Calculated properties

Pd5 Te1 [No. 12] was studied in DFT (r2SCAN), where its logarithmic moment ω$_{log}$ of the Eliashberg spectral function at the r2SCAN level equals 11.2 meV and its λ$_{ep}$⟨(ħω)²⟩ with the r²SCAN functional equals 50 meV².